m-WO₃(001)-supported Ru_6 cluster (bare support), most stable structure located, not reacted with the substrate; PBEsol (remark: the same calculation in r2SCAN+rVV10 missed its lab check; an atom lies within the surface); single-atom removal energy, referenced to an isolated adatom on the surface 2.01 eV
4-atom Mg cluster supported on α-cristobalite SiO₂(101) with a single-silanol density of 4.9 nm⁻², most stable structure located, not reacted with the substrate; rev-vdW-DF2 (remark: the same calculation in r2SCAN+rVV10 missed its lab check; may include a change of the surface itself); single-atom removal energy, referenced to an isolated adatom on the surface 0.71 eV